Computed values

| compound | space group | functional | remark | ΔE_mix vs. P42/mbc SeO2 and P42/mbc TeO2 [meV atom⁻¹] |
|---|---|---|---|---|
| Te5Se3O16 | Pm | PBEsol+D3(BJ) | doubtful: it includes the strain energy of another functional's geometry | -12.29 |